First-principles data

| crystal | space group | method | V/N [Å³ per atom] |
|---|---|---|---|
| Ti2PdAu3In2 | P-4m2 | r²SCAN | 17.6 |
| trigonal InGa2Ge3 | #164 | r²SCAN | 22.6 |